Calculated properties

InGaSbBi (R3m), +1.5% biaxial strain in the (10-10) plane; PET-MAD-S 1.6 (machine-learned potential); E(ε) − E(0): 3.452 meV atom⁻¹; average in-plane normal stress (+ tensile, − compressive): 1.090 GPa
VSnTe$_{4}$ (P-3m1); PBE+D3(BJ); formation energy: -0.15 eV/atom
BZT (Ba$_{3}$ZnTa$_{2}$O$_{9}$); r2SCAN meta-GGA; CBM effective mass: 0.84 m₀
Li5SbO5 (C2/m), +3% uniaxial strain along [001]; PBE+D3; computed lowest direct band-gap energy E$_{dir}$: 3.348 eV